Calculated properties

Formula; Symmetry; Case; Functional; Volume [Å³/atom]
tetragonal PdNi2Ga intermetallic; P4/mmm, #123; -; MACE-MPA-0 (machine-learned potential); 12.7
monoclinic Ag2CdGeSe3Te; Cm, #8; -0.8% (010) biaxial strain; DFT (r2SCAN); 27.6
orthorhombic barium gold tin selenide BaAu2SnSe4; I222, #23; -; PET-OMat-S (machine-learned potential); 30.6
tetragonal scandium titanium phosphide ScTiP; P4/nmm, #129; -; DFT (r2SCAN); 16.6